First-principles data

WO3 glass, reaction W-O + H2O → W-OH + H-O of one molecule with one W-O bond, one site picked for a low TS, d(W–O) = 1.76 Å, CN(attacked W) = 5 O, CN(leaving O) = 2 W, θ(W–O–W) = 126°, pre-reactive complex by r2SCAN+rVV10 (remark: a learned potential made the glass; other bonds change too; its cells are open ones, with large voids) => leaving-group distance d(W–O_lg) at the attacked W 2.12 Å, W···O separation of the attacked centre and the guest molecule's O 2.16 Å, O(molecule)–H(transferred) distance 0.98 Å, distance of the transferred hydrogen atom from the leaving oxygen atom 2.54 Å